r²SCAN run on YPt2Al (No. 166), (11-20) surface plane, 8.7 Å thick finished: work function φ = 4.27 eV
PBEsol run on Pt3Al (No. 127), vanadium replacing aluminum, substituted fraction x = 1/8 finished: electronic density of states near the Fermi level (within about 0.4 eV) = 0.548 states/eV per atom
r²SCAN run on NbAlCo2 (No. 119) finished: volume per atom = 12.9 Å3/atom
OFR2 run on GaBiS2 (P-1) (remark: doubtful) finished: electronic density of states near the Fermi level (within about 0.4 eV) = 0.122 states/eV per atom
HSE06+D3(BJ) run on Hf2TiSe2Te4 (No. 12), sheet, 1-layer finished: work function φ = 4.90 eV
optB88-vdW run on Sn2SiGe2 (P1), neutral Si vacancy (next to 3 Ge and 1 Sn), 30-atom cell, from the pure elements (remark: doubtful: it includes the strain energy of another functional's geometry) finished: ΔEf = 0.03 eV
r²SCAN run on MoSiC2 (No. 115), neutral antisite silicon on the molybdenum sublattice, supercell of 32 atoms finished: electronic density of states near the Fermi level (within about 0.4 eV) = 0.595 states/eV per atom
optB88-vdW run on TaWS2Se2 (No. 8), sheet, 2-layer (remark: doubtful) finished: work function φ = 5.98 eV